DFT results

With r²SCAN with HSE06 band edges, we obtain for the N_Sn defect in antifluorite Mg2Sn a unpaired electrons (charge +1) of 0.00 and a unpaired electrons (charge 0) of 1.